Calculated properties

crystal  symmetry  case  observed  functional  remark  result
ferroelectric LiTaO3  R3c  -1.6% biaxial strain in the (10-10) plane  unstrained LiTaO3 (R3c): band gap = 4.7 eV  evGW0@r2SCAN  -  computed electronic band gap 5.94 eV
AlB4N5  I-4m2  -1.5% biaxial strain in the (001) plane  -  DFT (PBEsol)  -  computed E_g (direct) 3.696 eV
Ti2PdPtZn2In2  P-4m2  -  -  DFT (PBEsol)  without LO-TO splitting  ω_max(Γ) 237 1/cm
NaLiH2S2  C2  -  -  B1WC  -  computed electronic band gap 4.44 eV
Zn2HfO4  C2/m  -  -  DFT (PBEsol)  -  lowest ω_opt(Γ) (< 0 if imaginary) 79.08 1/cm; average high-frequency dielectric constant 4.203; polarization-averaged long-wavelength refractive index 2.050
Ga2Al5As7  R3m  -  -  DFT (PBEsol)  -  average volume per atom 22.8 A^3/atom
Nb2V3Al  R-3m  -  -  DFT (r2SCAN)  doubtful  ρ_ab (phonon-limited, 300 K) 121.5 micro-ohm cm; phonon-limited resistivity along the c axis at room temperature 94.15 micro-ohm cm; electron-phonon interaction constant lambda 1.623; conduction-electron mean free path at room temperature 1.115 nm
Hf3C  Immm  -  -  DFT (r2SCAN)  -  average volume per atom 18.3 A^3/atom
Na3F2Cl  P-3m1  -  -  WC  -  modulus of rigidity (Hill average) 20.38 GPa; Hill Young's modulus E_H 50.78 GPa; stiffness matrix element C11 59.15 GPa; stiffness matrix element C12 22.85 GPa; stiffness matrix element C13 19.76 GPa
FrTl2NbSe4  I-42m  -  -  r2SCAN+D3(BJ)-ATM  -  directionally averaged hole effective mass (harmonic mean) 0.613 m0; Γ-point frequency of the computational cell's topmost phonon branch 315.5 1/cm
ScRu6P4  P-6m2  -  -  DFT (PBEsol)  -  average volume per atom 13.4 A^3/atom
In4N3As  P3m1  -  -  DFT (r2SCAN)  doubtful: the k-mesh, or the interpolation on it, may be too coarse  shortest In–X distance (X in the first shell) 2.151 angstrom; d_max from In to its first coordination shell 2.222 angstrom